- CaPb2Te3 (11-20) surface [P-3m1], t_film = 11.3 Å: GGA-PBEsol ionization energy 4.49 eV
- La2PdCu3As4 [C222], Au substituting for Cu (4-fold site), 1 in 9: PET-OMAD-S (machine-learned potential) energy of substitution 0.01 eV
- Cr2AlC [R3m]: GGA-PBEsol formation energy per atom -0.22 eV atom⁻¹
- Sr2NiSi3 [P-62m]: SOGGA (remark: doubtful: it includes the strain energy of another functional's geometry) formation energy per atom -0.53 eV atom⁻¹
- ZrCoPt2, (100)-cut slab, ~8 Å thick ({110} of the parent tetragonal lattice): HSE D(E) averaged from about 0.2 eV below to about 0.2 eV above EF 0.387 states/eV per atom, spin polarisation of the electronic states near the Fermi level -35.63 %, highest spin moment of any atom 2.087 Bohr magnetons
- Mg4Cd4S2AsTe5 [P1], close pair: HSE calculated largest energy gap near the Fermi level 1.730 eV, calculated energy gap between occupied and unoccupied states 1.730 eV
- ordered Al0.25In0.5Ga0.25N [I-4]: GGA-PBEsol polycrystalline transverse sound velocity 3.591 km s⁻¹, Debye temperature from elastic constants 507.5 K
- Li2Cu2TiS4 [I-42m]: MACE-MPA-0 (machine-learned potential) formation energy per atom -1.01 eV atom⁻¹
- BaAu3Ga2 [P6/mmm], V_Au[0], 36-atom cell, chemical potentials of the pure elements: HSE (remark: doubtful: it includes the strain energy of another functional's geometry) E_form 0.76 eV
- Cr2GaN [R3m]: GGA-PBEsol average volume per atom 10.7 Å3/atom
- Sr4N2HBr [R-3m], O substituting for N, 1 in 8: GGA-PBEsol (remark: doubtful) net magnetic moment of the simulation cell (spin only) 0.230 Bohr magnetons, highest spin moment of any atom 0.009 Bohr magnetons
- Fe2Pd5 [P-1], Al substituting for Fe, 1 in 8: HSE (remark: doubtful: the cells may be in different spin or electronic states, so their differences needn't come from the stated change) D(E) averaged from about 0.4 eV below to about 0.4 eV above EF 0.328 states/eV per atom, spin polarisation of the electronic states near the Fermi level -35.01 %, net magnetic moment of the simulation cell (spin only) 28.37 Bohr magnetons, highest spin moment of any atom 3.665 Bohr magnetons
- Ba2Au3AgGa4 [C222], La_Ba, site fraction 1/6: PET-OMat-S (machine-learned potential) energy of substitution -0.38 eV
- Au3Sn3BiSb2 [P1]: MACE-MPA-0 (machine-learned potential) average volume per atom 26.7 Å3/atom
- SrZnGa2 [Cmcm], (001) surface, 10.1 Å film: GGA-PBEsol D(E) averaged from about 0.2 eV below to about 0.2 eV above EF 0.655 states/eV per atom
- Na6MgSn2 [C2/m], (001) surface, 9.2 Å film: HSE calculated Eg^dir 0.301 eV
- TaW2Mo [Fm-3m]: EAM (force field) aggregate compressional wave velocity VP 5.108 km s⁻¹, polycrystalline transverse sound velocity 2.739 km s⁻¹, Debye temperature from elastic constants 359.3 K
- YAM (yttrium aluminum monoclinic), V_Al[0] (site 2 of 2), 60-atom cell, chemical potentials of the pure elements: GGA-PBEsol E_form 12.02 eV
- ordered CaCuP0.5As0.5 (11-20) surface [P-6m2], t_film = 8.1 Å: BEEF-vdW ionization energy 4.04 eV
- MgMo4Ir5 [P4/mmm], V_Mo[0] (site 2 of 2), 40-atom cell, chemical potentials of the pure elements: r2SCAN+SOC (remark: doubtful: it includes the strain energy of another functional's geometry) E_form 3.04 eV
- ordered Sn0.2Ge0.6Si0.2 [Cm], Ge_Si[0] (site 2 of 2), 30-atom cell, chemical potentials of the pure elements: HSE (remark: doubtful: it includes the strain energy of another functional's geometry) E_form -0.12 eV
- InSbS [C2/m]: optB86b-vdW mh* (harmonic average over directions) 0.559 m₀
- YLuAu6 [Pmm2]: LDA (VWN) calculated energy band gap 0.00 eV
- ZrCd (001) surface [P4/nmm], t_film = 8.9 Å: r2SCAN+SOC surface energy 2.29 J/m²